First-principles data

Compound & System & Method & Remark & E$_{form}$ (E$_F$ = electrode Fermi level, μ referenced to molecular F$_2$ and N$_2$) [eV] \\
\hline
F_N in the TiN(001)/a-HfO$_2$/TiN(001) stack with 5.2 excess O per nm² & outermost electrode layer at interface 1, site coordinated by 1 Hf + 5 Ti, 8.6×10¹³ cm⁻² & LAK & one site in one model; includes another atom's leaving its site; includes a wider rearrangement of the stack; not checked against measurements & -3.52 \\